DFT results

compound; space group; method; V/N [Å3/atom]
Cs6OTeS; P3m1, #156; optPBE-vdW; 40.7
AgBaO2; P4/mmm, #123; PBEsol+D3(BJ); 15.8